DFT results

According to r²SCAN+rVV10, the (100) surface of NaY2Rh2O7 (space group Cmc21) has an ionization potential of 3.50 eV. According to r2SCAN meta-GGA, the titanium platinum boride Ti5PtB8 (space group Pmmm, orthorhombic) has a bulk modulus of 250 GPa. At the HSE06 hybrid DFT level, TiSi5O12 (space group C2, monoclinic) shows a computed band gap of 6.45 eV. At the r²SCAN+rVV10 level, a (201) slab of yttrium bismuth oxide YBiO4 (space group P4212, tetragonal) shows a semilocal electron affinity of 5.88 eV and a semilocal ionisation energy of 7.45 eV. According to r2SCAN meta-GGA, Ca2Sr3Ba3Na2B6N12(10-1) surface (space group P-1, triclinic) has a surface energy of 1.03 J/m². According to r²SCAN+rVV10, Co3Ta2Te10 (space group C2/m) has a bulk modulus of 38 GPa. At the r2SCAN meta-GGA level, In3Hf6N4 (space group P-6m2) shows a Young's modulus of 229 GPa. At the HSE06 hybrid DFT level, La11AgNb4O28 (space group Pm) shows a computed least direct gap of 2.10 eV, a computed band gap with spin-orbit coupling of 2.08 eV, a density of 6.21 g/cm³ and an energy above competing phases of 52 meV/atom. At the r²SCAN+U+rVV10 level, the cobalt oxide Co6O7 (space group R-3m, rhombohedral) shows a bulk modulus of 124 GPa. According to r²SCAN+rVV10, Cu3SbTe4(102) surface (space group I-42m, tetragonal) has a surface energy of 0.42 J/m². At the r2SCAN meta-GGA level, WTaInTlO6(213) surface (space group Imma, orthorhombic) shows a surface energy of 0.79 J/m². According to HSEsol, Sr5O2(AsO3)(AsO4) (space group P1) has an energy of formation of -2.47 eV per atom. According to r2SCAN meta-GGA, TlNi17Nb3Ta2Sb2 (space group P4/mmm, tetragonal) has a mean surface energy of the equilibrium shape of 0.65 J/m², a share of the equilibrium shape on its main form of face of 79 %, a flatness of the equilibrium shape of 6.88, an elongation of the equilibrium shape of 1, a sphericity of the equilibrium shape of 0.53 and a formation energy of a 5 nm particle of -0.124 eV per atom. At the r2SCAN meta-GGA level, a (001) slab of Cu-In-Pb compound CuInPb2 (space group P4/nmm, tetragonal) shows a surface energy of 0.29 J/m². At the r²SCAN+rVV10 level, La3Bi5O8I4Cl4 (space group Pmm2) shows a density of 7.04 g/cm³, an energy above competing phases of 7 meV/atom and a cohesive energy of 4.55 eV/atom. At the r²SCAN+U, scaled to measurement level, the cesium magnesium chloride Cs2MgCl4 (space group I4/mmm, tetragonal) shows an energy of Mn²⁺'s emission from r2SCAN+U of 2.08 eV. At the r2SCAN meta-GGA level, the scandium molybdenum boride ScMoB4 (space group Pbam, orthorhombic) shows a net moment of 0.00 μB per atom. According to r2SCAN meta-GGA, Nb2TaCuBa2O10(001) surface (space group P4/mmm, tetragonal) has an adsorption energy of H2O on a metal or metalloid ion of -0.94 eV, an adsorption energy of NH3 on a metal or metalloid ion of -1.29 eV and an adsorption energy of H2O on a metal or metalloid ion less that of NH3 of 0.35 eV. At the r²SCAN+rVV10 level, Pd2Te3S (space group P63mc, hexagonal) shows a volume of 22.9 Å³ per atom. At the r2SCAN meta-GGA level, S4O11 (space group P1, triclinic) shows a bulk modulus of 9 GPa. At the HSE06 hybrid DFT level, the zinc molybdenum nitride ZnMoN2 (space group P63/mmc, hexagonal) shows a computed least direct gap of 2.35 eV and a computed band gap with spin-orbit coupling of 0.97 eV. At the r2SCAN meta-GGA level, SrCoAl (space group P4/nmm) shows an energy of formation of -0.10 eV per atom. According to r2SCAN meta-GGA, Ni12Si3As (space group Im-3m, cubic) has a net moment of 0.00 μB per atom. According to r2SCAN meta-GGA, half-Heusler SnAuY has a bulk modulus of 89 GPa.